First-principles data

When a neutral N vacancy in LaNi2GeN in C2/c (30-atom cell, from the pure elements) is calculated with LDA (remark: doubtful: it includes the strain energy of another functional's geometry), the formation energy E_f is 1.86 eV.

We ran optB88-vdW on a sheet of Sn2HfSiO6 in R3 (1 layer) and found that its CBM depth below vacuum is 1.77 eV.

When a (110) slab of LiCl (~12 Å thick, outermost Li replaced by Cu) is calculated with N12-SX, the calculated Eg is 4.29 eV.

When the (010) surface plane of monoclinic GaIn2BiS6 in P2_1/m (7.6 Å thick) is calculated with LDA, the calculated Eg (direct) is 1.792 eV.

When the (11-20) surface plane of hexagonal LuTeH in P-6m2 (7.7 Å thick) is calculated with HSE06, the calculated Eg (direct) is 2.170 eV.

We ran HSE06 on the (101) surface plane of tetragonal Al5RhRu4 in P4/m (10.8 Å thick) and found that its mean density of states in a window of roughly ±0.2 eV centred on EF is 0.359 states/eV per atom.

We ran BEEF-vdW on the (11-20) surface plane of trigonal InBSb2 in P3m1 (6.1 Å thick) and found that its mean density of states in a window of roughly ±0.2 eV centred on EF is 0.216 states/eV per atom.

We ran PET-MAD-S 1.6 (machine-learned potential) on cubic TaRb2Cl6 in Fm-3m and found that its wavenumber of the lowest-lying optical phonon at the Brillouin zone centre (negative if imaginary) is 33.48 cm-1.